First-principles data

Task: estimate the HSE06 with spin-orbit coupling result for NaTlPtSe2 (space group Cmc21).
Answer: HSE06 overall share of valence-band-edge spins along a single axis 92 % and HSE06 VBM valley splitting 0.000 meV

Q: What does HSE06 with spin-orbit coupling give for orthorhombic AlHSe2 (space group Pma2)?
A: The HSE06 overall share of valence-band-edge spins along a single axis is 100 % and the HSE06 VBM valley splitting is 0.000 meV.